RbMoO3(IO3) (Pna21): calculated and measured properties

Band gap. Calculations give 3.75 eV with hybrid DFT (HSE06) and 2.83 eV with DFT (r2SCAN). In the lab it is 3.1 eV (approximate).